Crystal & System & Functional & Remark & E(Al in the given layer) − E(Al at the film center) [eV per Al] \\
\hline
polar o-phase (Pca21) HfO₂ (111) film with 6 layers of metal ions and vacuum on both sides & polar axis c, OH⁻ and H⁺ added on the positive and negative faces (1 × each), co-doped 2 Al for Hf and 1 O vacancy per 45 Å² cell, dopants in the positive face's top cation layer & one-shot HSE06 on r2SCAN+rVV10 orbitals and geometries & the same calculation in r2SCAN+rVV10 missed its lab check; includes a lasting rearrangement of the host; the doped film is only metastable with the dopants in the middle & -1.005 \\